Calculated properties

compound & symmetry & case & functional & remark & result \\
\hline
α-quartz silicon dioxide & P3$_{2}$21 & defect pair of Sn at the Si position and Mg at the Si position, charge -1, spin 1/2, about C1 symmetry, nucleus: Mg with 4 O at 1.82 to 2.01 Å, part of the defect, 2.01 Å from the atom with the most spin & HSE06 hybrid DFT & HSE06, which gave the structure, may spread the hole too far & ²⁵Mg quadrupolar coupling constant C$_{Q}$ 22.2 MHz; nuclear quadrupole coupling asymmetry η 0.81; spin density integrated over the atom's Voronoi cell -0.008 electrons; s-orbital spin population in the atom's PAW sphere -0.002 electrons; p-orbital spin population in the atom's PAW sphere -0.002 electrons; atomic d spin population ρ$_{d}$ (PAW sphere) -0.001 electrons \\
MgO (magnesia) & - & Re at the Mg position, charge +1, spin 1, about D4h symmetry, nucleus: Mg with 6 O at 2.06 to 2.15 Å, 3.02 Å from the atom with the most spin, mean of 8 alike & r2SCAN on HSE06 geometries & the sign means little, as η is near 1 & ²⁵Mg quadrupolar coupling constant C$_{Q}$ -1.57 MHz \\
monoclinic zirconium oxide & P2$_{1}$/c & defect pair of Mg at the Zr position and C at the O position, charge +1, spin 1/2, on the O site with 3 Zr at a mean 2.09 Å, about C1 symmetry, nucleus: Mg with 4 O at 1.95 to 2.05 Å and 1 C at 2.10 Å, part of the defect, 2.1 Å from the atom with the most spin & DD-PBE0 on HSE06 geometries & this charge is never the stable one; the sign means little, as η is near 1 & ²⁵Mg quadrupolar coupling constant C$_{Q}$ 7.66 MHz \\
GaN (gallium(III) nitride) & - & defect pair of Mg at the Ga position and Cd at the Ga position, charge 0, spin 1, about Cs symmetry, nucleus: Mg with 4 N at 2.02 to 2.06 Å, part of the defect, 2.06 Å from the atom with the most spin & PBEsol on HSE06 geometries & - & ²⁵Mg quadrupolar coupling constant C$_{Q}$ 6.16 MHz; spin density integrated over the atom's Voronoi cell 0.005 electrons \\